Simulation summary

[r2SCAN+rVV10] ZrS2 (P-3m1), 1T polytype, in shear on (0001) along [2-1-10], other stresses relaxed (remark: the indices depend on the axes' setting, which may be turned 180° about c from the usual one): length of the most stretched Zr–S bond at 8.7% shear strain = 2.566 Å, length of the most stretched Zr–S bond at 9.6% shear strain = 2.566 Å, length of the most stretched Zr–S bond at 10.5% shear strain = 2.566 Å, length of the most stretched Zr–S bond at 14% shear strain = 2.565 Å